DFT results

- Hf2TiNbO8 (I-4m2): MACE-MPA-0 (machine-learned potential) (remark: doubtful: the cell and its end members may not have kept one structure) energy of mixing from HfNbO4 and HfTiO4 in the I41/amd structure -28.65 meV/atom